Simulation summary

amorphous GaZnO_x (Ga/Zn = 5/1), Ga atom (bonded to 4 O at 1.83 to 1.85 Å), defect-free, melt-quenched sample 8 by r2SCAN with semicore states (remark: such values missed their lab check; a learned potential made the glass) -> ⁷¹Ga C_Q -20.1 MHz
amorphous oxide with a metal composition of In:Ga:Zn = 1:2:1, Ga atom (bonded to 4 O; 3.76 Å from the defect) at interstitial H (charge -1; as a hydroxyl; nearest metals Zn at 2.5 Å, Zn at 2.5 Å, Ga at 2.6 Å, Ga at 2.6 Å and Ga at 2.9 Å) by LAK on r2SCAN geometries (remark: such values missed their lab check; a learned potential made the glass; metals trap two of the electrons, and in HSE06 such forms are almost never as stable as charge +1; includes a lasting rearrangement of the glass) -> ⁷¹Ga C_Q 14.1 MHz